{"formula": "Ti(0001) (clean surface)", "case": "N atom (in NH2; bonded to 2 H, and to 3 Ti of the surface) of the adsorbed product of the step NH3 → NH2* + H* (NH3 dissociates at a bond to H), coverage 0.84 per nm²", "xc": "r²SCAN on r²SCAN+rVV10 geometries", "remark": "the product may have lower forms", "Bader atomic charge q(N) in the electronic ground state [e]": -1.54, "Bader charge of N with the core hole (hole charge included) [e]": -1.43, "change in adsorbate Bader electron population from the ground state to the core-hole state (overestimates electron transfer)": 0.51}
{"formula": "W(110) (clean surface)", "case": "N atom (bonded to 2 C and Si) of intact adsorbed SiH3(NiPr2), coverage 0.88 per nm²", "xc": "r²SCAN on r²SCAN+rVV10 geometries", "remark": "partly dissociated, with a bond stretched by over 18%; at best metastable, as a reacted form is lower", "Bader atomic charge q(N) in the electronic ground state [e]": -1.55, "Bader charge of N with the core hole (hole charge included) [e]": -1.33, "change in adsorbate Bader electron population from the ground state to the core-hole state (overestimates electron transfer)": 0.55}